Calculated properties

| crystal | system | theory | remark | result |
|---|---|---|---|---|
| twin boundary on (43$\bar{7}$1) in hcp Ru | - | PBEsol | not checked against measurements | ideal work of separation 5.85 J/m^2 |
| Σ3 (111)[1-10] symmetric tilt grain boundary in CsCl-type NiAl | - | PBEsol | not checked against measurements | ideal work of separation 3.84 J/m^2 |
| [1$\bar{2}$10] symmetric tilt grain boundary with (10$\bar{1}$1) boundary plane in hcp Zr | - | PBEsol | not checked against measurements | ideal work of separation 3.40 J/m^2 |
| the Σ75 (7-51)[11-2] symmetric tilt grain boundary in CsCl-type RuAl | - | r²SCAN | not checked against measurements; may depend on the cell's size | ideal work of separation 3.55 J/m^2 |
| Σ7 (321)[-111] symmetric tilt grain boundary in fcc Ir | - | PBEsol | not checked against measurements | ideal work of separation 5.04 J/m^2 |
| fcc Cu(111)/O/fcc Cu(111) junction with 7.5 O atoms per nm² | stacking from bottom to top, close-packed rows parallel, leads aligned | RPBE | the same calculation in r2SCAN missed its lab check; an idealized interface | interface-stack work of separation, weakest plane 0.67 J/m^2 |
| (313)-twin boundary in the C54 form of TiSi$_2$ | a, b, c in order of increasing length | RPBE | not checked against measurements | ideal work of separation 2.07 J/m^2 |
| the Σ19 (532)[-111] symmetric tilt grain boundary in fcc Rh | - | PBEsol | not checked against measurements | ideal work of separation 4.25 J/m^2 |
| the Σ5 (210)[001] symmetric tilt grain boundary in rock-salt ZrN | - | RPBE | not checked against measurements | ideal work of separation 2.00 J/m^2 |
| Σ9 (221)[1-10] symmetric tilt grain boundary in diamond-cubic C | - | HSE06 | not checked against measurements | ideal work of separation 8.76 J/m^2 |
| the bcc W(110) / 3.5 S atoms per nm² / bcc W(110) junction | listed from the bottom up, close-packed rows parallel | PBEsol | the same calculation in r2SCAN missed its lab check; an idealized interface | interface-stack work of separation, weakest plane 4.96 J/m^2 |
| fcc Al Σ67(972)/[$\bar{1}$11] symmetric tilt GB | - | r²SCAN | not checked against measurements | ideal work of separation 1.61 J/m^2 |
| Σ9 (111)/(-1-15)[1-10] asymmetric tilt grain boundary in diamond-cubic Ge | - | PBEsol | not checked against measurements | ideal work of separation 1.65 J/m^2 |
| the Σ3 (110) twist grain boundary in rock-salt TiC | - | RPBE | not checked against measurements | ideal work of separation 3.07 J/m^2 |
| CoSi$_2$/N/CoSi$_2$ stack (fluorite (111) leads, both Si-terminated, 11.4 N atoms/nm²) | order bottom → top, close-packed rows parallel, leads in twin relation | RPBE | the same calculation in r2SCAN missed its lab check; an idealized interface; a lower structure may exist | interface-stack work of separation, weakest plane 1.60 J/m^2 |
| Σ5 (110)/(7-10)[001] asymmetric tilt grain boundary in bcc Ta | - | r²SCAN | not checked against measurements; may depend on the cell's size | ideal work of separation 3.74 J/m^2 |
| Σ9 (5 5 11)/(1 1 13)[1-10] asymmetric tilt grain boundary in diamond-cubic Si | - | PBEsol | not checked against measurements; a lower structure may exist; may not be converged | ideal work of separation 2.49 J/m^2 |
| twin boundary on (31$\bar{4}$1) in hcp Ti | - | PBEsol | not checked against measurements; the work of separation may be too high; may not be converged; may depend on the cell's size; the boundary is a wide layer | ideal work of separation 3.92 J/m^2 |
| the (109)[010] symmetric tilt grain boundary in C11b WSi2 | - | RPBE | not checked against measurements | ideal work of separation 2.94 J/m^2 |
| (31$\bar{4}$4) twin grain boundary in WC-structure TaN | - | r²SCAN | not checked against measurements; a lower structure may exist; the cut leaves faces that lie above the crystal's plain ones | ideal work of separation 3.98 J/m^2 |
| the (11-27)[1-100] symmetric tilt grain boundary in hcp Hf | - | PBEsol | not checked against measurements; may depend on the cell's size | ideal work of separation 3.37 J/m^2 |
| fcc Cu(111)/N/hcp Ru(0001) interface (6.8 interlayer atoms/nm²) | bottom-to-top order, 13:12 surface-cell match, maximum strain 1.4%, 16° twist between close-packed rows of successive crystals | r²SCAN | this method missed its lab check; an idealized interface | interface-stack work of separation, weakest plane 2.15 J/m^2 |
| the (221)[1-10] symmetric tilt grain boundary in rutile TiO2 | - | r²SCAN | not checked against measurements; may depend on the cell's size | ideal work of separation 1.33 J/m^2 |
| (433) twin interface in beta-tin | - | RPBE | not checked against measurements; a lower structure may exist; the work of separation may be too high; may not be converged; the cut leaves faces that lie above the crystal's plain ones; may depend on the cell's size; the boundary is a wide layer | ideal work of separation 0.48 J/m^2 |
| ($\bar{1}$12) twin interface in beta-Ga$_2$O$_3$ | - | r²SCAN | not checked against measurements | ideal work of separation 1.60 J/m^2 |
| Σ59 (7-13)[11-2] symmetric tilt grain boundary in rock-salt TaC | - | r²SCAN | not checked against measurements | ideal work of separation 3.05 J/m^2 |
| (431) twin boundary in MoSi$_2$ with the C11b structure | - | RPBE | not checked against measurements | ideal work of separation 2.73 J/m^2 |
| the Σ25 (430)[001] symmetric tilt grain boundary in CsCl-type IrAl | - | r²SCAN | not checked against measurements; a lower structure may exist; may depend on the cell's size | ideal work of separation 3.03 J/m^2 |
| the bcc Mo(110) / 7.1 O atoms per nm² / bcc W(110) junction | listed from the bottom up, strained by up to 0.3%, close-packed rows parallel | RPBE | the same calculation in r2SCAN missed its lab check; an idealized interface; the parted faces rebuild | interface-stack work of separation, weakest plane 2.38 J/m^2 |
| Σ5 (430)_1/(100)_2 ATGB (rotation axis [001]) in FCC Ag | - | r²SCAN | not checked against measurements; the cut leaves faces that lie above the crystal's plain ones | ideal work of separation 1.66 J/m^2 |
| (10-11)[1-210] symmetric tilt grain boundary in AlB2-type TiB2 | - | RPBE | not checked against measurements | ideal work of separation 3.01 J/m^2 |
| the coincidence interface of Rh(111) with O-terminated α-quartz SiO2(0001) | matched at 13:4 surface cells, rotated by 13.9°, SiO2 strained by -1.5% and -1.5% | RPBE | the same calculation in r2SCAN missed its lab check; an idealized interface; the bare oxygen-rich face may have a lower form; its electronic or magnetic state is unsure; the clean interface may be only metastable | work of separation for a clean split at the interface, with no atoms transferred between the faces 2.83 J/m^2 |